r2SCAN+rVV10 gives the band of the wag of H bonded to Mo and Si (the lower in wavenumber of 2 such; one mode per cell) at the reacting site before the step SiH2Cl* → SiH2* + Cl* (earlier: SiH2Cl2 dissociates at its bond to Cl) on clean Mo(110) (1.1 nm² cell) (remark: not checked against measurements) an IR intensity per cell with the field normal to the surface of 0.0 km/mol.

r2SCAN+rVV10 predicts that the band of the O-H stretch of OH bonded to Si (one mode per cell) at the reacting site after the step O-H* + HfCl4 → O-HfCl3* + HCl on β-Si₃N₄(0001) surface terminated with 6.0 OH and 6.0 NH per nm² (1.5 nm² cell) (remark: not checked against measurements; the product may have lower forms) has an IR intensity per cell with the field normal to the surface of 37 km/mol.